r2SCAN run on Pt12InSn3 [P4/mmm, No. 123], nickel replacing platinum (site 1 of 5), on 1 of 24 sublattice sites finished: unit-cell edge length a = 4.013 Å, c lattice constant = 16.03 Å, mean distance between the dopant and its 12 nearest neighbours = 2.806 Å, volumetric strain based on volume per atom = -0.747 %
HSE06 run on KCaBr3 [R-3, No. 148] finished: unit-cell edge length a = 7.662 Å, c lattice constant = 21.88 Å, mass density = 2.857 g/cm³, average nearest-neighbour interatomic distance = 2.979 Å, shortest interatomic distance = 2.910 Å
PBEsol run on TiCoCu [P4/nmm, No. 129] finished: unit-cell edge length a = 3.051 Å, c lattice constant = 7.970 Å
r2SCAN run on SrYO2I [I4mm, No. 107] finished: unit-cell edge length a = 4.108 Å, c lattice constant = 13.48 Å, mass density = 4.899 g/cm³, average nearest-neighbour interatomic distance = 2.542 Å, mean interatomic distance between yttrium and its 4 nearest neighbouring atoms = 2.202 Å
r2SCAN run on HfZrNb2N4 [C2/m, No. 12], fluorine replacing nitrogen (next to 2 Hf, 3 Nb and 1 Zr), 6.25% F doping finished: unit-cell edge length a = 10.58 Å, unit-cell parameter b = 3.188 Å, c lattice constant = 5.525 Å, mean distance between the dopant and its 6 nearest neighbours = 2.480 Å, volumetric strain based on volume per atom = 1.423 %
r2SCAN run on BaAgSi [P2_13, No. 198], strontium replacing barium, on 1 of 8 sublattice sites finished: unit-cell edge length a = 6.885 Å, mean distance between the dopant and its 20 nearest neighbours = 3.854 Å, volumetric strain based on volume per atom = -0.907 %
HSE06 run on SrAl4O7 [C2/c, No. 15], phosphorus replacing aluminum (site 2 of 2), on 1 of 16 sublattice sites finished: unit-cell edge length a = 13.28 Å, unit-cell parameter b = 9.008 Å, c lattice constant = 5.483 Å, mean distance between the dopant and its 4 nearest neighbours = 1.837 Å, volumetric strain based on volume per atom = -0.020 %
r2SCAN+rVV10 run on 1T-NbSe2 finished: unit-cell edge length a = 3.489 Å, c lattice constant = 6.280 Å [measured: a = 3.53, c = 6.29 Å (1T)]